Rb$_{2}$PdF$_{5}$ (rubidium palladium fluoride) (P4/mmm); r²SCAN; shear elastic modulus 13.0 GPa; elastic modulus (E) 33.1 GPa; Poisson's ratio σ 0.27; mass per unit volume 4.00 g cm⁻³; inverse volume compressibility 21.1 GPa; elastic anisotropy index Aᵁ 2.8
La2Pt6Al (P-3m1); r²SCAN; intensity reflection coefficient at 450 nm 53 %; intensity reflection coefficient at 550 nm 55 %; intensity reflection coefficient at 633 nm 53 %; intensity reflection coefficient at 650 nm 53 %
La$_{2}$Au$_{3}$Ga intermetallic (Pmm2); r²SCAN; bare conduction-electron plasma energy E$_{p}$ 3.68 eV; lowest of the three principal unscreened plasma energies 3.14 eV; first (lowest) plasmon energy 12.10 eV; plasmonic quality factor −ε$_{1}$/ε$_{2}$ at 633 nm 0.55; total solar absorptance of an opaque surface 39 %; daylight transmittance of a 10 nm film 37 %
FeGa$_{4}$ intermetallic (Im-3m); r²SCAN; minimum Fe–Ga interatomic distance 2.40 Å